Computed values

We ran GGA-PBEsol on V3CrB8 (P6/mmm) and found that its elastic stiffness constant C<sub>13</sub> is 140.9 GPa, its elastic stiffness constant C<sub>33</sub> is 437.7 GPa, its elastic stiffness constant C<sub>44</sub> is 224.0 GPa, its Γ-point frequency of the computational cell's topmost phonon branch is 951.9 1/cm, its maximum site-projected spin moment is 0.909 Bohr magnetons and its E<sub>mix</sub> (ref. VB<sub>2</sub> and CrB<sub>2</sub>, both P6/mmm) is -3.675 meV per atom.
When tetragonal SrLa<sub>2</sub>S<sub>2</sub>H<sub>4</sub> (I4/mmm, No. 139) is calculated with SOGGA, the elastic stiffness constant C<sub>13</sub> is 39.40 GPa, the elastic stiffness constant C<sub>33</sub> is 87.53 GPa, the elastic stiffness constant C<sub>44</sub> is 44.22 GPa, the Hill-averaged Poisson ratio is 0.229, the longitudinal acoustic velocity (polycrystalline average) is 5.180 km s⁻¹ and the polycrystalline transverse sound velocity is 3.072 km s⁻¹.